Computed values

Ag3Fe3Ga2Se8 (No. 81) by DFT-r2SCAN -> volume 24.1 Å³/atom
Hf4MoGe3 (No. 140) by DFT-r2SCAN -> rigidity modulus 77 GPa, modulus of elasticity 198 GPa
Rb2PtSe2 (No. 71) by r2SCAN+rVV10 -> volume 28.8 Å³/atom
MgAl3PTe4 (P1) by DFT-r2SCAN -> volume 29.5 Å³/atom